Simulation summary

- Tm2Cu(SO4)2(TeO3)2 (space group P-1): r2SCAN+U ΔEf -2.10 eV atom⁻¹